Simulation summary

When an O vacancy (charge +2; 0.5 Å into the amorphous In3GaZn2O8 from the interface; nearest its centre are Zn at 2.1 Å, Hf at 2.2 Å and Ga at 2.4 Å) in a stack of amorphous HfO2 on amorphous In3GaZn2O8 is calculated with PBEsol on HSE06 geometries (remark: atoms' shifts narrowly missed their lab check; one small model of the interface; includes a wider rearrangement of the stack), the initial-state Zn 2p XPS shift produced by the defect at a single atomic site 2.1 Å from its center is 1.48 eV, the initial-state Hf 4f XPS shift produced by the defect at a single atomic site 2.2 Å from its center is 0.50 eV, the initial-state Ga 2p XPS shift produced by the defect at a single atomic site 2.4 Å from its center is 0.51 eV, the defect-induced O 1s core-level binding energy shift (initial-state approximation, mean of 2 atoms at 2.6 Å from the defect centre) is 0.54 eV, the defect-induced O 1s BE shift without final-state effects (one atom 2.8 Å from the defect center, 3rd highest signed value of the 3 site types there) is -0.25 eV and the change in O 1s binding energy on introducing the defect (initial-state model, single-atom value, 2nd highest among 3 kinds of site 2.8 Å from the defect centre) is 0.29 eV.